| crystal | case | functional | remark | formation energy at the electrode's Fermi level (against hcp Ti) [eV] |
|---|---|---|---|---|
| a Ti vacancy in a stack of monoclinic HfO2(001) between TiN(111) electrodes | in the electrode's outer plane at interface 1, at a site bonded to 1 Hf + 3 N + 1 O, 6.3×10¹³ per cm² | GGA-PBEsol | one site in one model; the defect moves or rebonds away from this site; not checked against measurements | 2.18 |